With PBE+U, we obtain for ZnSiP$_{2}$ [Pmn2$_{1}$] (remark: doubtful: it includes the strain energy of another functional's geometry) a configurational energy (I$\bar{4}$2d ordering taken as zero) of 75.23 meV/atom.